PBEsol run on Ti2WAl5 (space group Pmm2), -1% biaxial strain in the (001) plane finished: cell parameter a = 3.795 angstrom, lattice parameter b = 4.009 angstrom, lattice constant c = 8.008 angstrom, calculated density = 5.649 g/cc, mean nearest-neighbour distance = 2.699 angstrom, smallest first-neighbour distance of aluminum = 2.665 angstrom